DFT results

Q: What does PBEsol on HSE06 geometries give for Al on Zr's site next to Ta on Hf's site in HfZrO4 in Pc (polar orthorhombic phase, Hf and Zr in alternate (001) planes, charge -1, spin 1/2, about C1 symmetry, nucleus: Ta with 7 O at 2.01 to 2.29 Å, part of the defect and with the most spin) (remark: transition-metal guests' couplings missed their lab check; the orbital term is left out, and may be large; the isotropic part lacks core polarization)?
A: The axial ¹⁸¹Ta hyperfine coupling b (A∥ = a + 2b) is -62.8 MHz.